Calculated properties

* RuRhAl2 (Fm-3m, No. 225): PBEsol shear modulus 129 GPa, Young's modulus (Y) 323 GPa
* WCoB (Pnma, No. 62), gap: HSE06, wavelength: 365, period: 100, width: 30, height: 150: PBEsol, with independent particles refractive index n of the film at 365 nm 3.19, 365 nm k value of the film 3.06